{"formula": "Bi2 Ge1 Hg1", "sg": "P3m1, no. 156", "xc": "DFT (PBEsol)", "DOS within ~0.2 eV of EF [states/eV per atom]": 0.486, "mean Fermi speed [10⁵ m/s]": 4.335}
{"formula": "Ge3 Sn1", "sg": "P3m1, no. 156", "xc": "DFT (r2SCAN)", "DOS within ~0.2 eV of EF [states/eV per atom]": 0.046}
{"formula": "Al1 Ta1 W4 Zr2", "sg": "P4/mmm, no. 123", "case": "on the lattice of TaNb2W4Al", "xc": "DFT (PBEsol)", "DOS within ~0.2 eV of EF [states/eV per atom]": 0.992}
{"formula": "C1 Ga1 Y3", "sg": "Pm-3m, no. 221", "xc": "DFT (r2SCAN)", "remark": "doubtful", "DOS within ~0.2 eV of EF [states/eV per atom]": 0.119}
{"formula": "Ga1 N1 Zn3", "sg": "Pm-3m, no. 221", "xc": "DFT (PBE)", "DOS within ~0.2 eV of EF [states/eV per atom]": 0.478}
{"formula": "L10 TiGa", "case": "+2.4% biaxial strain in the (001) plane, other dimensions held", "xc": "DFT (PBE)", "DOS within ~0.2 eV of EF [states/eV per atom]": 0.797, "mean Fermi speed [10⁵ m/s]": 3.939, "ΔE vs. the undeformed cell [meV per atom]": 11.97, "⟨σ∥⟩ (tension positive) [GPa]": 5.540}
{"formula": "C1 Si1 Ti2", "sg": "R-3m, no. 166", "case": "+0.8% biaxial strain in the (0001) plane", "xc": "DFT (PBE)", "DOS within ~0.2 eV of EF [states/eV per atom]": 0.471, "mean Fermi speed [10⁵ m/s]": 4.070}
{"formula": "NiAl2", "sg": "P-3m1", "xc": "DFT (PBE)", "DOS within ~0.2 eV of EF [states/eV per atom]": 0.383, "mean Fermi speed [10⁵ m/s]": 6.340}
{"formula": "Re1 S3 Se1 W1", "case": "ultrathin sheet, +3% uniaxial strain in its plane, at right angles to a shortest lattice vector, other dimensions held", "xc": "rev-vdW-DF2", "remark": "doubtful: the cell may not be fully relaxed", "DOS within ~0.2 eV of EF [states/eV per atom]": 0.848}
{"formula": "Fe1 Ni1 S2 Sb2", "sg": "Pm, no. 6", "case": "on the lattice of Nb2FeNiS2", "xc": "DFT (PBEsol)", "remark": "doubtful", "DOS within ~0.2 eV of EF [states/eV per atom]": 0.297}
{"formula": "Sr2TiNbO6", "sg": "P4/mmm", "xc": "DFT (LDA)", "DOS within ~0.2 eV of EF [states/eV per atom]": 0.189}
{"formula": "ThP2", "sg": "P4/nmm", "xc": "r²SCAN+SOC", "DOS within ~0.2 eV of EF [states/eV per atom]": 0.400}
{"formula": "Ca1 Fe2 O6 Sr1", "sg": "P4/mmm, no. 123", "case": "+3% biaxial strain in the (100) plane", "xc": "DFT (PBE)", "DOS within ~0.2 eV of EF [states/eV per atom]": 0.226, "DOS spin polarization near EF [%]": -27.42, "maximum atom-resolved spin moment [μ_B]": 2.903, "⟨σ∥⟩ (tension positive) [GPa]": 7.102}
{"formula": "B2 Fe1", "sg": "P6/mmm, no. 191", "case": "+2.4% uniaxial strain along [0001], other dimensions held", "xc": "DFT (PBEsol)", "DOS within ~0.2 eV of EF [states/eV per atom]": 0.782, "mean Fermi speed [10⁵ m/s]": 2.857, "DOS spin polarization near EF [%]": -55.61, "maximum atom-resolved spin moment [μ_B]": 0.655, "uniaxial stress σ (positive in tension) [GPa]": 7.739}
{"formula": "Cu", "sg": "Fm-3m, no. 225", "case": "+2% biaxial strain in the (001) plane", "xc": "DFT (r2SCAN)", "remark": "doubtful: the differences between the cells may be largely numerical noise or rounding", "DOS within ~0.2 eV of EF [states/eV per atom]": 0.280}
{"formula": "Ag2 Cu3 In1 Sn2", "sg": "Pm, no. 6", "case": "-1% uniaxial strain along [010]", "xc": "DFT (PBE)", "DOS within ~0.2 eV of EF [states/eV per atom]": 0.301, "ΔE vs. the undeformed cell [meV per atom]": 0.351, "uniaxial stress σ (positive in tension) [GPa]": -0.627}
{"formula": "Ba2 Nb1 O6 Ru1", "sg": "P4/mmm, no. 123", "case": "at 1.5 GPa", "xc": "DFT (PBEsol)", "DOS within ~0.2 eV of EF [states/eV per atom]": 0.301, "maximum atom-resolved spin moment [μ_B]": 0.054, "DOS spin polarization near EF [%]": 4.57}
{"formula": "Ti1 W1", "sg": "P4/mmm, no. 123", "xc": "DFT (PBE)", "DOS within ~0.2 eV of EF [states/eV per atom]": 1.198, "mean Fermi speed [10⁵ m/s]": 3.890, "DOS spin polarization near EF [%]": -1.31, "maximum atom-resolved spin moment [μ_B]": 0.302}
{"formula": "Ir", "sg": "P63/mmc, no. 194", "xc": "DFT (PBEsol)", "DOS within ~0.2 eV of EF [states/eV per atom]": 1.009, "mean Fermi speed [10⁵ m/s]": 5.662}
{"formula": "Al1 Ga2 O6 Sc1", "sg": "P4/mmm, no. 123", "xc": "WC", "DOS within ~0.2 eV of EF [states/eV per atom]": 0.610}
{"formula": "N2 Nb1 Zr1", "sg": "P-6m2, no. 187", "case": "-1% biaxial strain in the (0001) plane", "xc": "optB88-vdW", "DOS within ~0.2 eV of EF [states/eV per atom]": 0.360, "mean Fermi speed [10⁵ m/s]": 4.246, "ΔE vs. the undeformed cell [meV per atom]": 4.208, "⟨σ∥⟩ (tension positive) [GPa]": -6.385}
{"formula": "Pd3AlPb2Cl2", "sg": "Imm2", "xc": "rev-vdW-DF2", "remark": "doubtful: the k-mesh, or the interpolation on it, may be too coarse", "DOS within ~0.2 eV of EF [states/eV per atom]": 0.336}
{"formula": "Mn1 Pd1", "sg": "R-3m, no. 166", "xc": "DFT (r2SCAN)", "remark": "not the ground state", "DOS within ~0.2 eV of EF [states/eV per atom]": 0.620, "mean Fermi speed [10⁵ m/s]": 5.696, "DOS spin polarization near EF [%]": -54.12, "maximum atom-resolved spin moment [μ_B]": 4.048, "experimental value": "Mn1 Pd1 (P4/mmm): ordered moment = 4.4 μB (for Mn, neutron diffraction)"}
{"formula": "PbGeCS", "sg": "P3m1", "case": "-0.5% biaxial strain in the (0001) plane", "xc": "PBEsol+D3(BJ)", "remark": "doubtful", "DOS within ~0.2 eV of EF [states/eV per atom]": 0.102}
{"formula": "Mo1 N2 W1", "sg": "P-3m1, no. 164", "case": "+3% uniaxial strain along [0001], other dimensions held", "xc": "DFT (PBEsol)", "DOS within ~0.2 eV of EF [states/eV per atom]": 0.488, "mean Fermi speed [10⁵ m/s]": 6.905}
{"formula": "hexagonal NbSi2", "xc": "DFT (r2SCAN)", "DOS within ~0.2 eV of EF [states/eV per atom]": 0.337}
{"formula": "fluorite-type Al2Cu", "sg": "Fm-3m", "case": "started as I4/mmm", "xc": "AM05", "DOS within ~0.2 eV of EF [states/eV per atom]": 0.279, "mean Fermi speed [10⁵ m/s]": 11.56, "energy per atom referenced to the Fm-3m structure [meV per atom]": -0.76}
{"formula": "HfTiN2", "sg": "P-6m2", "case": "-2% biaxial strain in the (10-10) plane", "xc": "DFT (PBEsol)", "DOS within ~0.2 eV of EF [states/eV per atom]": 0.652, "DOS spin polarization near EF [%]": 10.18, "maximum atom-resolved spin moment [μ_B]": 0.331, "⟨σ∥⟩ (tension positive) [GPa]": -13.34}
{"formula": "Mg", "sg": "I4/mmm, no. 139", "xc": "DFT (PBEsol)", "DOS within ~0.2 eV of EF [states/eV per atom]": 0.430, "single-crystal elastic constant C11 [GPa]": 31.64, "single-crystal elastic constant C12 [GPa]": 41.48, "single-crystal elastic constant C13 [GPa]": 35.30, "single-crystal elastic constant C33 [GPa]": 49.53, "single-crystal elastic constant C44 [GPa]": 31.57}
{"formula": "Mo1 Te4 Zr1", "sg": "P-6m2, no. 187", "xc": "rev-vdW-DF2", "DOS within ~0.2 eV of EF [states/eV per atom]": 0.348, "ħω_p (directional average) [eV]": 1.948, "bare in-plane plasma frequency ωp,ab [eV]": 2.341, "free-carrier plasma energy in the c direction [eV]": 0.658, "ρ0λ averaged over transport directions [10⁻¹⁶ Ω m²]": 45.21, "basal-plane resistivity scaling figure of merit (ρ0λ) [10⁻¹⁶ Ω m²]": 31.39}
{"formula": "Hf2 Se4 Te2 Zr1", "sg": "P3m1, no. 156", "case": "+1% biaxial strain in the (0001) plane", "xc": "DFT (r2SCAN)", "DOS within ~0.2 eV of EF [states/eV per atom]": 0.183}
{"formula": "alpha-Fe", "case": "+3% biaxial strain in the (001) plane", "xc": "DFT (r2SCAN)", "DOS within ~0.2 eV of EF [states/eV per atom]": 0.726, "mean Fermi speed [10⁵ m/s]": 4.476, "DOS spin polarization near EF [%]": -64.97, "maximum atom-resolved spin moment [μ_B]": 2.687, "experimental value": "unstrained Fe (α, Im-3m): ordered moment = 2.175 μB (for Fe, 300 K, spin moment)"}